Sr2PbTiO6 [I4/m] by PW91 -> CBM effective mass 0.40 m_0
Cd3STe2 [No. 8] by DFT (r2SCAN) -> CBM effective mass 0.10 m_0